crystal  space group  system  theory  remark  result
HfTi4N5  I4/m  (001) slab, 4.3 Å thick  DFT-PBEsol  doubtful: it includes the strain energy of another functional's geometry  E_surf 1.7 J/m^2
Ga4Sb3Bi  P-4m2  P substituting for Sb (site 2 of 2), 1 in 12  DFT-PBE  doubtful  substitution energy -0.1 eV